Calculated properties

Compound; System; Method; Remark; Barrier for the same area of wall without the defect [eV]
Be substituting for Ga at the 180° domain wall on (10-10) in wurtzite GaN; zigzag inversion domain boundary (IDB*), charge state q = -1, one defect per 99 Å² of wall, planar wall motion; LDA on r2SCAN+rVV10 geometries; not checked against measurements; 3.459
Y_Zr–V_O pair at the 180° (010) DW in polar o-phase ZrO2 (Pca2_1); for a complex in the +1 charge state at (0, 0, 0) and (-0.25, -0.25, 0.25) of the nonpolar parent cell, one per 54 Å² of wall, 3-fold oxygen site, tetragonal distortion inverted, polar layers in registry, Pbca-like wall advancing as O moves through the cation plane; HSE06 on r2SCAN+rVV10 geometries; not checked against measurements; 0.768